First-principles data

At the DFT-r2SCAN level, Ba2Pd6SiAs in R-3m, No. 166 shows an atomic volume of 21.3 Å^3/atom.
At the r²SCAN+rVV10 level, Cs3Rb(TeO3)2 in P-3m1 shows an atomic volume of 24.8 Å^3/atom.
At the DFT-r2SCAN level, FeRh2Cu in Fm-3m shows an atomic volume of 13.0 Å^3/atom.
According to r²SCAN+U, RaCuSi2O6 in I4/mmm, No. 139 has an atomic volume of 14.4 Å^3/atom.